Calculated properties

Within PBEsol+DMFT, a (100) slab of NiHfAs2 (around 10 Å in thickness, indices relative to the ordered structure's axes) is found to have a largest paramagnetic-state d-shell local moment at long times of 0.102 Bohr magnetons, a maximum short-time (τ = 0) d-shell moment of 0.992 Bohr magnetons and a ratio of the quasiparticle effective mass to the band mass of 1.159.
MoVW2Se8 (P2, no. 3) was studied in PBEsol+DMFT, where its largest paramagnetic-state d-shell local moment at long times equals 0.372 Bohr magnetons, its maximum short-time (τ = 0) d-shell moment equals 1.847 Bohr magnetons and its ratio of the quasiparticle effective mass to the band mass equals 1.166.
Within PBEsol+DMFT, IrRh2Co4Ni (I4/mmm, no. 139) is found to have a largest paramagnetic-state d-shell local moment at long times of 0.903 Bohr magnetons, a maximum short-time (τ = 0) d-shell moment of 1.686 Bohr magnetons and a ratio of the quasiparticle effective mass to the band mass of 2.160.
The (10-10) surface of WCo (P63/mmc) (4.1 Å film) was studied in PBEsol+DMFT, where its largest paramagnetic-state d-shell local moment at long times equals 0.340 Bohr magnetons, its maximum short-time (τ = 0) d-shell moment equals 1.498 Bohr magnetons and its ratio of the quasiparticle effective mass to the band mass equals 1.353.
Ti6O2N (P42/mnm, no. 136) was studied in PBEsol+DMFT, where its largest paramagnetic-state d-shell local moment at long times equals 0.115 Bohr magnetons, its maximum short-time (τ = 0) d-shell moment equals 1.586 Bohr magnetons and its ratio of the quasiparticle effective mass to the band mass equals 1.218.
Mn2Ag2AlS6 (C2/m) was studied in PBEsol+DMFT, where its largest paramagnetic-state d-shell local moment at long times equals 2.629 Bohr magnetons and its maximum short-time (τ = 0) d-shell moment equals 2.936 Bohr magnetons.
Within PBEsol+DMFT, LuFe2 (P63/mmc, no. 194) is found to have a largest paramagnetic-state d-shell local moment at long times of 1.008 Bohr magnetons and a maximum short-time (τ = 0) d-shell moment of 2.032 Bohr magnetons.
Nb substituting for Zr in YZr2Ga9 (P4/mmm) (1 in 4) was studied in PBEsol+DMFT, where its largest paramagnetic-state d-shell local moment at long times equals 0.108 Bohr magnetons and its maximum short-time (τ = 0) d-shell moment equals 1.739 Bohr magnetons.